## the gas-phase reaction TeH(NEt2) → TeH(NHEt) + C2H4
PBE0-D3(BJ) results
remark: not checked against measurements
reaction enthalpy at 298 K: 90.2 kJ/mol
reaction entropy at 298 K and 1 bar: 166 J/(mol K)

## gas-phase reaction Al(CH3)2Cp → Al(CH2)Cp + CH4
r²SCAN-D4//PBE0-D3(BJ) results
remark: not checked against measurements
reaction enthalpy at 298 K: 227.4 kJ/mol